Ga3Sc2Lu3O12 garnet | r2SCAN | crystallographic density D_x: 7.13 g/cm^3 | decomposition energy (negative if stable): -2 meV atom⁻¹ | cohesive energy: 6.40 eV per atom
Ca2Pd2Si [Fdd2] | r2SCAN | v_F (rms): 3.44 10⁵ m/s
tetragonal CoYC [P42/mmc] | r2SCAN+rVV10 | spin polarization P of the electric current (P < 0 for minority spin): 0.0 % | v_F (rms): 2.46 10⁵ m/s | smallest principal value of the plasma frequency tensor: 2.05 eV | resistivity–MFP product: 25.8 10⁻¹⁶ Ω m² | ρ_0λ along the optimal transport axis: 22.7 10⁻¹⁶ Ω m² | ρ_0λ along the worst transport axis: 27.7 10⁻¹⁶ Ω m²
cubic AgAcH3 [Pm-3m] | r2SCAN | crystallographic density D_x: 8.49 g/cm^3 | decomposition energy (negative if stable): 367 meV atom⁻¹ | cohesive energy: 2.85 eV per atom | N(E_F): 0.28 per eV per atom
cubic Li2NaSb [Fm-3m] | HSE06 (remark: without LO-TO splitting) | highest phonon wavenumber at q = 0 (without LO–TO splitting): 301 cm-1
rhombohedral AlZn [R-3m] | r2SCAN | formation enthalpy: 0.0 eV per atom
hexagonal AlZn4Na [P-6m2] | r2SCAN | calculated energy gap: 0.0 eV
monoclinic CaP2O6 [C2/m] | r2SCAN | net magnetic moment μ: 0.0 μB/atom